Calculated properties

Formula & Symmetry & Theory & Rigidity modulus [GPa] & Elastic modulus (E) [GPa] & Poisson's ratio & Density ρ [g cm⁻³] & Bulk modulus B [GPa] & Universal anisotropic index \\
\hline
BaRh2Al9 & P6/mmm & r2SCAN & 60.6 & 148 & 0.22 & 4.24 & 88.4 & 0.12 \\
La2RuRh3 & P6_3/mmc & r2SCAN & 42.2 & 115 & 0.37 & 10.2 & 145 & 0.68 \\
RhInSb & F-43m & r2SCAN & 30.7 & 84.4 & 0.38 & 8.81 & 113 & 0.05 \\
K6NbAs3O & P2_13 & r2SCAN+rVV10 & 12.2 & 31.0 & 0.27 & 2.86 & 22.5 & 0.11 \\
Sc3PdAl2 & P4/mmm & r2SCAN & 44.8 & 116 & 0.29 & 4.35 & 91.7 & 1.7 \\
Ca2Pt4CuGa3 & P-4m2 & r2SCAN & 33.5 & 92.0 & 0.37 & 10.3 & 120 & 0.31 \\
AcMn3Cr4O12 & Im-3 & r2SCAN+U & 113 & 288 & 0.27 & 6.37 & 213 & 0.09 \\
NbPd8Al2 & C2/m & r2SCAN & 57.8 & 157 & 0.36 & 10.2 & 181 & 1.7 \\
Ba2Gd2Si4O13 & C2/c & r2SCAN & 50.0 & 126 & 0.26 & 5.25 & 87.8 & 0.37 \\
Pt2Ga2Bi & I4/mmm & r2SCAN & 35.1 & 96.1 & 0.37 & 13.2 & 121 & 0.89 \\
La2Cu2Ga & Immm & r2SCAN & 18.8 & 51.3 & 0.37 & 7.18 & 62.7 & 0.58 \\
ZnCo4Se8 & F-43m & r2SCAN & 18.5 & 50.9 & 0.38 & 6.22 & 70.5 & 0.10 \\
ScZrCSe & P-3m1 & r2SCAN & 100 & 243 & 0.21 & 5.73 & 140 & 0.01 \\
Ba8Cr3N8 & C2/m & r2SCAN & 23.4 & 60.4 & 0.29 & 5.23 & 46.6 & 0.23 \\
URu3B2 & P6/mmm & r2SCAN & 143 & 362 & 0.26 & 12.1 & 252 & 0.09 \\
CdCrF6 & R-3 & r2SCAN+U & 17.6 & 42.4 & 0.20 & 4.34 & 21.4 & 5.1 \\